Compound; Space group; System; Theory; Remark; Result
the reaction Cu(hfac)2* + H* → Cu(hfac)* + Hhfac* on Al-terminated θ-CuAl2(001) precovered with 10.9 H per nm²; -; 1.83 nm² cell, Hhfac: hexafluoroacetylacetone (enol), hfac: hexafluoroacetylacetonate; RPBE//rev-vdW-DF2; "the surface itself rearranges; the layer rearranges into a higher form than its reference, and a lower one may exist; it may split as it lands; only an estimate, as no saddle converged"; Ea relative to separately adsorbed reactants 0.90 eV
amorphous oxide of Ga and Zn in the atomic ratio 1:1; -; "O atom (bonded to 2 Ga and 1 Zn; 3.72 Å from the defect) at an O vacancy (charge +2; the missing O was bonded to 1 Ga and 2 Zn; nearest metals Zn at 2.5 Å, Zn at 2.5 Å, Ga at 2.8 Å, Ga at 3.1 Å and Ga at 3.4 Å)"; DFT (r2SCAN); "not checked against measurements; a learned potential made the glass; includes a lasting rearrangement of the glass; without the cell's charged background, about 0.2 eV higher per unit of positive charge; with the core hole its sign may differ"; "initial-state oxygen 1s core-electron binding energy minus its mean value in the film without defects 0.01 eV; initial-state chemical shift of the O 1s XPS binding energy from the same atom's defect-free value -0.07 eV"
cluster of 4 Sb atoms on the bare InP(110) surface; -; unreacted with the surface; DFT-PBEsol; the same calculation in r2SCAN+rVV10 missed its lab check; ΔE(upright or heaped − flat-lying) 0.36 eV
(001)-oriented tetragonal P4mm BaTiO3 sandwiched between SrO-terminated SrRuO3(001) (bottom) and Al(001) (top), with the electrodes shorted; -; 17 cation planes thick, ending in TiO2, cubic perovskite SrRuO3 and fcc Al strained to fit the film, abrupt single-domain model, polarized away from the top interface, reached by spontaneous reversal from the opposite polarity; spin-polarized r2SCAN+rVV10 on geometries relaxed without spin; "the same calculation in HSE06 missed its lab check; an electrode reconstructed; carriers spilled into the film in r2SCAN+rVV10, so barriers and fields reflect a pinned band edge, not the interface"; "electron injection barrier at the electrode from which the polarization points away -0.29 eV; n-type Schottky barrier with polarisation pointing towards the interface 0.04 eV; EF − EV at the interface that the polarisation points away from 2.52 eV; depth of the valence-band maximum below the electrode Fermi level (P toward the interface) 2.19 eV"
hexagonal La2O3 with a bare (0001) surface; -; "surface O atom (bonded to 3 La, and to Si of the adsorbate; 0.5 Å above the adsorbate-free surface's top heavy atom) beside reacted Si2H6 (split into SiH3 (on O) and SiH3 (on La)), coverage 0.83 per nm²"; HSE06 ΔSCF on r2SCAN+rVV10 geometries; "its lab check passed, but had no case like this; other products may be lower; a little less sure, as it converged slowly"; binding energy Eb of the oxygen 1s level with respect to the vacuum level of the surface without adsorbates (calibrated to one measured line) 535.45 eV
As-site-doped AlAs (F-43m) with 3.4×10²⁰ O atoms per cm³ (1.56% of that sublattice); -; periodic array of neutral dopants, at the undoped r2SCAN lattice, site symmetry 3m, no spin-orbit coupling; LAK on r2SCAN geometries; not checked against measurements; "computed minority-spin in-gap impurity band centroid above the valence band edge 2.07 eV; computed E_min − EV for the minority-spin impurity band in the band gap 1.75 eV; computed minority-spin in-gap impurity band maximum above the valence band edge 2.20 eV; occupied fraction of the minority-spin impurity band in the gap 0.0 %; weight of the minority-spin in-gap impurity states on the O site 11 %; weight on the first coordination shell of O of the minority-spin impurity band (IB) within the bandgap 31 %"
pristine copper (111) surface; -; one impact of a neutral 75 eV Ar atom, incident along the normal, aimed at a point 0.1 Å from the middle of the widest gap between the top atoms, on a line that passes 1.36 Å from Cu at the top and 1.47 Å from Cu at the top, slab at 0 K; r2SCAN molecular dynamics; one trajectory, not a mean; "max. Ar depth relative to the highest host atom (positive below, negative above) 2.95 angstrom; smallest projectile–Cu internuclear distance during the collision 1.42 angstrom; highest single-atom copper recoil energy in the target 17.13 eV"
second activated complex formed as water breaks the Si–O bond of Si(OSiH3)2Cl-OSiH3 (a cluster mimicking SiO2) with the help of H3PO4 in an aqueous medium; -; "3 further explicit waters, etchant at 1 mol/L, associative path; at this point: 2 H transfers"; B3LYP-D4/C-PCM; a structure keeps a stray imaginary mode; "Si–O distance to the leaving group 1.813 angstrom; imaginary frequency (absolute value) 814 cm-1"
the transition state of the gas-phase protolysis RhCl3 + (CH3)3CNH2 → Rh((CH3)3CNH)Cl2 + HCl; -; triplet path; ωB97X-D3(BJ); -; "H···Cl separation in the nascent bond 1.35 angstrom; Mayer's bond order for the nascent hydrogen-chlorine bond 0.81"
monoclinic ZrO2; P21/c, #14; carbon-on-oxygen substitution adjacent to a hafnium-on-zirconium substitution, charge -1, spin 1/2, on the O site with 4 Zr at a mean 2.21 Å, about C1 symmetry, nucleus: Zr with 6 O at 2.06 to 2.33 Å and 1 C at 2.19 Å, 2.19 Å from the atom with the most spin; PBEsol on HSE06 geometries; "this charge is never the stable one; the isotropic part lacks core polarization"; axial hyperfine parameter b of ⁹¹Zr (defined by A∥ = a + 2b) -6.90 MHz
cubic BAs; F-43m; Cl on As's site, charge +2; hybrid DFT (HSE06); from a small supercell, whose images affect the defect strongly; "shortest Cl–B interatomic distance 2.09 angstrom; d(Cl–B) for the 2nd closest B atom 2.11 angstrom; 3rd to 4th shortest Cl–B interatomic distance 2.44 angstrom"
Ar at the Σ9 symmetric tilt boundary with GB plane (114) and tilt axis [1-10] in bcc Mo; -; substituting for Mo 1.5 Å from the boundary plane, one solute atom per 0.84 nm²; DFT (r2SCAN); this method missed its lab check; impurity segregation energy with respect to the substitutional position in bulk Mo (negative = attractive) -1.50 eV
H-terminated Ge(001)-(2×1) except at the reaction site; -; "reaction SiHCl3(g) → SiHCl2* + Cl* (dissociative adsorption; SiHCl2 goes to the Ge atom and Cl to the Sn atom) at the two atoms of one dimer (bare Ge and bare Sn), 2.56 nm² cell"; transition-state theory on r2SCAN+rVV10; this method missed its lab check on barriers; "log10 of the reaction rate per free site in s⁻¹ from the gas at 1 Torr and 300 °C -0.9; log10 of the reaction rate per free site in s⁻¹ from the gas at 1 Torr and 400 °C -0.6; log10 of the reaction rate per free site in s⁻¹ from the gas at 1 Torr and 500 °C -0.4; log10[k(300 °C)/s⁻¹], starting from the adsorbed state 6.6; log10[k(400 °C)/s⁻¹], starting from the adsorbed state 7.4; log10[k(500 °C)/s⁻¹], starting from the adsorbed state 7.9"
amorphous Ga2O3; -; "O atom (bonded to 3 Ga; 2.75 Å from the defect) at an O vacancy holding one H (charge +1; as H on metal; the missing O was bonded to 3 Ga; nearest metals Ga at 1.7 Å, Ga at 1.9 Å, Ga at 2.8 Å, Ga at 2.9 Å and Ga at 3.2 Å)"; LAK on r2SCAN geometries; "such values missed their lab check; a learned potential made the glass"; ¹⁷O quadrupole coupling C_Q (eQV_zz/h) 5.36 MHz
amorphous oxide of In and Zn in the atomic ratio 1:2; -; "O atom (bonded to 4 Zn; 3.21 Å from the defect) at an O vacancy holding one H (charge +1; as H on metal; the missing O was bonded to 4 Zn; nearest metals Zn at 1.9 Å, Zn at 1.9 Å, Zn at 2.4 Å, Zn at 3.1 Å and Zn at 3.2 Å)"; HSE06 on r2SCAN geometries; "such values missed their lab check; a learned potential made the glass; the sign means little, as η is near 1"; ¹⁷O quadrupole coupling C_Q (eQV_zz/h) 2.19 MHz
cyclo[C(CH3)CHCCHCH]* on D0₂₃-ZrAl3(110), Al termination; -; -; rev-vdW-DF2; this method missed its lab check; E_form using CH4 gas and H2 gas as references 5.88 eV
HfSiO4; I41/amd, #141; lanthanum-on-hafnium substitution adjacent to a lanthanum-on-hafnium substitution, charge 0, spin 1, about C1 symmetry, nucleus: Hf with 8 O at 2.03 to 2.30 Å, 2.09 Å from the atom with the most spin; hybrid DFT (HSE06); "the defect's images may have set the spin's place; the isotropic part lacks core polarization"; "isotropic component of the ¹⁷⁷Hf hyperfine tensor -8.91 MHz; axial part (A∥ − A_iso)/2 of the ¹⁷⁷Hf hyperfine tensor -0.30 MHz"
wurtzite Al0.67Sc0.33N(0001) thin-film capacitor with its top and bottom Al(111) electrodes shorted together; -; 8 cation planes thick, ordered alloy with zigzag chains of the rarer cation, fcc Al strained to fit the film, abrupt single-domain model, polarized from bottom to top, with one N vacancy in the outermost layer at the top interface, one per 55 Å², neutral cell, planes counted from the interface that the polarization points away from; r2SCAN+rVV10; "not checked against measurements; an electrode reconstructed"; "cation ⟨q_Bader⟩ in cation layer 7 2.21 e; cation ⟨q_Bader⟩ in cation layer 8 1.71 e"
elementary step SiHI* → SiH* + I* at the Si/Ti-terminated (0001) surface of Ti5Si3; -; -; harmonic transition-state theory on RPBE//rev-vdW-DF2; "the program warned about an electronic state; the barrier may be far too high, as the top wasn't joined to the reactant; no saddle, as the path falls straight to the products"; "log10(kf/s⁻¹) at 200 °C 4.5; log10(kf/s⁻¹) at 300 °C 5.9; log10(kf/s⁻¹) at 400 °C 6.9; log10 of the site-normalized backward rate constant in s⁻¹ at unit coverages, 300 °C -1.9"
amorphous In-Ga-Zn-O (In:Ga:Zn = 2:3:1); -; "Ga atom (bonded to 4 O; 3.99 Å from the defect) at interstitial H (charge -1; as a hydroxyl; nearest metals Ga at 2.4 Å, Ga at 2.8 Å, Zn at 2.8 Å, In at 2.9 Å and In at 3.1 Å)"; DFT (r2SCAN); "not checked against measurements; a learned potential made the glass; it may ionize in a larger cell; metals trap two of the electrons, and in HSE06 such forms are almost never as stable as charge +1; includes a lasting rearrangement of the glass; without the cell's charged background, about 0.2 eV higher per unit of positive charge; with the core hole its sign may differ"; "initial-state gallium 1s core-electron binding energy minus its mean value in the film without defects -0.44 eV; initial-state chemical shift of the Ga 1s XPS binding energy from the same atom's defect-free value -0.44 eV"
shorted capacitor of tetragonal (P42/nmc) HfO2 (100) between O-ended RuO2(100) electrodes; -; 8 cation planes thick, clamped to the polar phase's lattice, pseudocubic indices, fourfold axis in the plane along the polar phase's long axis, rutile RuO2 strained to fit the film, abrupt single-domain model, planes counted from an interface, mean of both sides; r2SCAN+rVV10; "not checked against measurements; the film's middle turned polar; an electrode reconstructed"; "cation ⟨q_Bader⟩ in cation layer 1 2.63 e; cation ⟨q_Bader⟩ in cation layer 2 2.65 e; cation ⟨q_Bader⟩ in cation layer 3 2.65 e; cation ⟨q_Bader⟩ in cation layer 4 2.65 e"
Al-site-doped AlP (F-43m) with 3.8×10²⁰ Sn atoms per cm³ (1.56% of that sublattice); -; periodic array of neutral dopants, at the undoped r2SCAN lattice, no spin-orbit coupling; TASK on r2SCAN geometries; not checked against measurements; "VBM shift upon doping, with host-core alignment -0.019 eV; remaining spectral weight at the top of the valence band 99 %; Sn contribution to the valence band maximum 0.3 %; change in CBM energy due to doping, with the host atom cores as reference -0.049 eV; fraction of spectral weight preserved at the conduction band edge 99 %; Sn contribution to the conduction band minimum 3.1 %"
TiSi; Pnma, #62; randomly distributed Si vacancies, 3.1 per 100 lattice sites, or 6% of the Si sites, begun with parallel moments; DFT-PBEsol; relaxed without spin; "mass density 4.28 g/cc; volume dilatation referred to a perfect lattice of as many sites (uncertain by no less than 0.5 percentage points) -0.9 %"
amorphous oxide of In and Ga in the atomic ratio 1:5; -; O atom (neighbours Ga at 1.88 Å (which has 5 O), Ga at 1.92 Å (5 O), Ga at 1.92 Å (5 O)), defect-free, quenched sample 7, 1 eV broadening, energy scale calibrated to ZnO's measured peak; r2SCAN with half a core hole; "not checked against measurements; a learned potential made the glass"; "oxygen K-edge photoabsorption cross section at peak 1 of 3 1.00 Mb; O K-edge XAS peak cross-section (peak 2 of 3) 1.32 Mb; O K-edge absorption cross section at the 3rd of 3 peaks 0.64 Mb"